PET-OMAD-S (machine-learned potential) run on magnesium metastannate (space group R3c, rhombohedral) finished: directionally averaged lattice thermal conductivity κL at 300 K = 15.29 W/mK, phonon thermal conductivity perpendicular to the c-axis at 300 K = 14.64 W/mK, c-axis lattice thermal conductivity at 300 K = 16.58 W/mK, mean κ_lat of the monoisotopic crystal at T = 300 K = 15.68 W/mK; vs expt.: MgSnO3 (phase not stated): thermal conductivity 0.0761 W/(cm K) (317.3 K, bulk density 5.18 g/cm3, water absorption 0.26%)